{"formula": "CsY10O10", "sg": "I4/mmm", "xc": "r2SCAN+rVV10", "cell volume per atom [Å^3/atom]": 24}
{"formula": "Ba4N2Cl", "sg": "R-3m", "xc": "r2SCAN+rVV10", "cell volume per atom [Å^3/atom]": 30}
{"formula": "TaMo7Ge4Si12", "sg": "I4/mmm", "xc": "r²SCAN", "cell volume per atom [Å^3/atom]": 14}
{"formula": "Mg35Ir", "sg": "P-6m2", "xc": "r²SCAN", "cell volume per atom [Å^3/atom]": 22}
{"formula": "FrMgSb", "sg": "Pnma", "xc": "r²SCAN", "cell volume per atom [Å^3/atom]": 45}
{"formula": "Al5As3S3", "sg": "P3m1", "xc": "r2SCAN+rVV10", "cell volume per atom [Å^3/atom]": 22}
{"formula": "Ba4Nb6O19", "sg": "I23", "xc": "HSE06", "cell volume per atom [Å^3/atom]": 15}
{"formula": "Th5Be4Ga2Si5", "sg": "P-6m2", "xc": "r²SCAN", "cell volume per atom [Å^3/atom]": 20}